{"formula": "Sb2SSeTe", "sg": "R3m", "xc": "r²SCAN+rVV10", "effective mass of electrons [m₀]": 0.12}
{"formula": "In2SeS", "sg": "P63mc", "case": "two-dimensional structure, 1 layer", "xc": "r²SCAN+D3(BJ)", "effective mass of electrons [m₀]": 0.23}
{"formula": "bismuth sulfide", "case": "two-dimensional structure", "xc": "DFT-PBE", "effective mass of electrons [m₀]": 0.15}
{"formula": "GeC2O6", "sg": "C222", "xc": "DFT-r2SCAN", "effective mass of electrons [m₀]": 0.69}